First-principles data

Calculations on orthorhombic Fe2Ni2O in Cmmm with LDA yield a magnetic moment per atom of 1.43 μB/atom. Calculations on orthorhombic MoFeB2 in Pmc2_1 with RPBE yield a magnetic moment per atom of 0.42 μB/atom.